DFT results

Q: What does HSE06@PBE give for ordered Hf0.5Zr0.5O2(100) [I-4m2, No. 119] (6.0 Å film)?
A: The calculated smallest direct gap is 5.819 eV.

Q: What does PBEsol give for the (11-20) surface of La2YLuO6 [P3m1] (7.5 Å film)?
A: The mean distance to the nearest neighbour is 2.193 Å, the distance between the film's outermost nuclei is 5.995 Å and the shortest distance between two atoms is 2.098 Å.

Q: What does PBEsol+D3 give for wurtzite indium(III) arsenide(10-10) (7.4 Å film)?
A: The ionization potential is 4.88 eV.
As measured, InAs (F-43m) has an ionisation energy of 5.3 eV (photoemission threshold).

Task: estimate the PBEsol result for the neutral carbon vacancy (next to 2 Nb and 4 Ta) in C2N4Nb3Ta3 [Cm, No. 8] (36-atom cell, from the pure elements).
Answer: formation energy 1.38 eV

Q: What does PET-OMat-S (machine-learned potential) give for wurtzite cadmium(II) sulfide?
A: The formation energy is -0.65 eV/atom.
Measurements on CdS (P63mc) find a formation enthalpy of -144 kJ/mol (298 K).

Q: What does SevenNet-l3i5 (machine-learned potential) give for MgHg2Te3 [I-4m2]?
A: The lowest optical phonon at the zone centre (negative if imaginary) is 20.71 cm⁻¹.

Task: estimate the LAK result for CaGaGeH(11-20) [P3m1, No. 156] (10.4 Å film).
Answer: electron affinity 3.63 eV

Task: estimate the PBEsol result for a (10-11) thin film of Al2Li3 (about 11 Å thick ({411} on the underlying cubic axes)).
Answer: lattice constant a 4.445 Å, lattice constant b 9.735 Å, mean distance to the nearest neighbour 2.726 Å and height between the outermost atoms 11.24 Å

Task: estimate the PBE result for ordered Sn0.5Si0.5O2(110) [I4_1/amd, No. 141] (9.3 Å film).
Answer: mean distance to the nearest neighbour 1.737 Å, distance between the film's outermost nuclei 8.958 Å and shortest distance between two atoms 1.644 Å

Task: estimate the PBE result for the (110) surface of B2 NiAl [Pm-3m] (12.1 Å film) (remark: doubtful: it includes the strain energy of another functional's geometry).
Answer: surface energy 1.54 J/m2

Task: estimate the PBE result for the (11-20) surface of WC-type NbN [P-6m2] (5.9 Å film).
Answer: surface energy 2.80 J/m2

Task: estimate the PBEsol result for As3In5PSb [R3m, No. 160].
Answer: formation energy -0.15 eV/atom

Task: estimate the WC result for rutile CrO2 [P42/mnm].
Answer: magnetic moment 0.67 μB/atom
In experiments on it, the saturation moment per atom is 0.69 μB (0 K).

Task: estimate the PET-OMat-S (machine-learned potential) result for Pt3S2SeTe3 [R3, No. 146].
Answer: shear modulus (Hill average) 33.65 GPa, Young's modulus (Hill average) 82.29 GPa, elastic constant C11 145.9 GPa, elastic constant C12 45.56 GPa, elastic constant C13 26.54 GPa and elastic constant C33 42.97 GPa

Task: estimate the LDA result for Bi3Ga5P2 [Imm2, No. 44].
Answer: density of states within about 0.4 eV of the Fermi level 0.108 states/eV per atom

Q: What does r2SCAN+SOC give for C2NNbZr2(10-10) [P-3m1, No. 164] (5.6 Å film)?
A: The density of states within about 0.2 eV of the Fermi level is 0.596 states/eV per atom.

Q: What does r2SCAN give for neutral oxygen in an interstitial position in Cu3Se2 [Cm, No. 8] (30-atom cell)?
A: The density of states within about 0.4 eV of the Fermi level is 0.528 states/eV per atom.

Task: estimate the MACE-MPA-0 (machine-learned potential) result for LiMgMn3O8Zn [R3m, No. 160] (remark: doubtful: the cell and its end members may not have kept one structure).
Answer: energy of mixing from LiMg2Mn3O8 and LiZn2Mn3O8 in the R3m structure -15.48 meV/atom

Task: estimate the PET-MAD-S 1.6 (machine-learned potential) result for ordered Ga0.6Al0.4As(100) [Imm2, No. 44] (4.1 Å film).
Answer: surface energy 0.61 J/m2

Task: estimate the PET-MAD-S 1.6 (machine-learned potential) result for ordered CuHg0.5Zn0.5 [Pmmm, No. 47] (remark: without LO-TO splitting).
Answer: highest zone-center phonon 192 cm-1

Q: What does PBE give for β-cobalt monoaluminide(110) (9.9 Å film)?
A: The calculated band gap is 0.00 eV.
In the lab, bulk CoAl (Pm-3m) shows a band gap of 0 eV (metallic, no gap).

Q: What does PBE give for MoO9Te2 [Cmmm, No. 65]?
A: The volume is 13.9 Å³/atom.

Q: What does PBEsol give for the (110) surface of Ru2FePb [Fm-3m] (11.0 Å film)?
A: The magnetic moment is 0.95 μB/atom.

Q: What does HSE06 give for a (110) thin film of thorium orthosilicate (about 13 Å thick, with Se for the outermost O)?
A: The calculated band gap is 2.66 eV.

Task: estimate the PBEsol result for a (001) thin film of thorium monoantimonide (about 13 Å thick, with Bi for the outermost Sb).
Answer: mean distance to the nearest neighbour 3.137 Å, height between the outermost atoms 10.28 Å and distance from a replaced site to the nearest atom of the rest of the film 3.223 Å

Task: estimate the HSE06@PBE result for ordered Cd0.5Zn0.5Te(11-20) [P3m1, No. 156] (6.8 Å film).
Answer: calculated band gap 2.61 eV

Task: estimate the HSE06 result for the neutral phosphorus vacancy (site 3 of 4) in Ga5NP4 [R3m, No. 160] (30-atom cell).
Answer: calculated gap between filled and empty levels 0.000 eV

Task: estimate the r2SCAN+D3(BJ) result for a 2D sheet of ordered In0.25Ga0.75Se [P2_1/m, No. 11] (1 layer).
Answer: formation energy -0.61 eV/atom

Task: estimate the HSE06@PBE result for a (110) thin film of lithium iodide (about 11 Å thick, with Cl for the outermost I).
Answer: calculated band gap 3.77 eV

Task: estimate the PBE result for Hf2N3Ti(001) [I4/mmm, No. 139] (6.7 Å film).
Answer: mean distance to the nearest neighbour 2.164 Å, distance between the film's outermost nuclei 4.623 Å and shortest distance between two atoms 2.087 Å

Q: What does SevenNet-0 (machine-learned potential) give for HfO4Sn [Cmmm, No. 65]?
A: The formation energy is -2.63 eV/atom.

Task: estimate the r2SCAN result for Mg substituting for Sb (site 2 of 3) in a sheet of BiSb3S3Te3 (1 in 6).
Answer: calculated widest gap near the Fermi level 0.864 eV and calculated gap between filled and empty levels 0.000 eV